Simulation summary

Formula	Space group	Case	observed	Method	Remark	Result
PbZnCu$_2$Se$_4$	I-42m	-	-	r²SCAN+rVV10	-	density of states within about 0.2 eV of the Fermi level 0.277 states/eV per atom
Al$_2$LaSi$_2$	P-3m1	+2% biaxial strain in the (0001) plane	-	HSE06	-	volume 22.2 Å³ per atom
Sc2RuPt	P4/mmm	-	-	vdW-DF-cx	-	formation energy -1.01 eV per atom
Al$_2$Ga$_3$P$_5$	Imm2	on the lattice of Ga3Al2As5	-	r²SCAN	-	calculated band gap 1.89 eV
LaNbO4	F-43m	-	LaNbO4 (C2/c): static permittivity 19.3 (ceramic, microwave frequency)	r²SCAN+D3(BJ)-ATM	-	static dielectric constant 4.8
Sr$_2$NF	R-3m	-	-	DD-r²SCANH	-	calculated band gap 3.38 eV
HgMg5S3Se3	P3m1	-	-	PET-OMat-S+D3(BJ) (machine-learned potential)	-	volume 24.6 Å³ per atom
AlIn$_2$ScN$_4$	Cmmm	-	-	SevenNet-0 (machine-learned potential)	without LO-TO splitting	highest zone-center phonon 632 cm⁻¹
Ba3PtO4	I4/mmm	-	-	GGA-PBEsol	-	lowest optical phonon at the zone centre (negative if imaginary) 12.16 cm⁻¹
NaClF	I4/mmm	-	-	r²SCAN	-	density 2.507 g/cm³; mean distance to the nearest neighbour 2.194 Å; lattice constant a 3.351 Å; lattice constant c 18.28 Å; mean distance from the Na site to its 5 nearest neighbours 2.353 Å
Br3F	Cmc21	at 4 GPa	-	r²SCAN+D3(BJ)	without LO-TO splitting	highest zone-center phonon 398 cm⁻¹
PdLiP	F-43m	-	-	r²SCAN	-	volume 14.8 Å³ per atom
SnSi$_3$Ge$_4$	P3m1	at 0.5 GPa	-	HSE06	-	lowest optical phonon at the zone centre (negative if imaginary) 49.19 cm⁻¹
TiZrGe$_2$O$_8$	Immm	-	-	GGA-PBEsol	doubtful: two programs disagree under PBEsol	static dielectric constant 41.9
Ga$_5$InP$_3$Sb$_3$	P3m1	-	-	r²SCAN+SOC	-	volume 25.4 Å³ per atom
Al$_3$B$_2$NP$_4$	R3m	-	-	PET-MAD-S 1.6 (machine-learned potential)	-	formation energy -0.48 eV per atom
Cd$_2$Ag$_4$Si$_2$SeS$_7$	Pm	-	-	LAK	doubtful: it includes the strain energy of another functional's geometry	formation energy -0.65 eV per atom
Si6GeCSn4	C2	-	-	r²SCAN	-	lowest optical phonon at the zone centre (negative if imaginary) 71.60 cm⁻¹
SiSe$_2$F$_5$	C2/m	-	-	rVV10	without LO-TO splitting	highest zone-center phonon 780 cm⁻¹
Si3C	P3m1	at 9 GPa	-	r²SCAN	doubtful: the cell's symmetry or starting geometry may have kept it from a lower structure	lattice constant a 3.067 Å; lattice constant c 19.13 Å; density 3.078 g/cm³; mean distance to the nearest neighbour 1.987 Å; shortest distance from C to its first shell of neighbours 1.855 Å; longest distance from C to its first shell of neighbours 1.904 Å
Ga$_6$InAs$_7$	I-4m2	-	-	GGA-PBEsol	-	formation energy -0.29 eV per atom
AlIn$_4$AuSe$_8$	P-42m	-	-	GGA-PBEsol	without LO-TO splitting	highest zone-center phonon 354 cm⁻¹
Ti$_2$GeC	R3m	-	-	LDA	-	density of states within about 0.2 eV of the Fermi level 0.474 states/eV per atom; mean Fermi velocity 4.199 10⁵ m/s
Au2AgIn2Sn	P-4m2	-1.5% biaxial strain in the (001) plane	-	HSE06	-	lowest optical phonon at the zone centre (negative if imaginary) 40.82 cm⁻¹